DFT results

| crystal | symmetry | method | first-stage gravimetric Al uptake capacity [%] |
|---|---|---|---|
| Sc4In2O | No. 139 | r²SCAN | 16.9 |
| YCu4Al2 | I4/mmm | r²SCAN | 2.4 |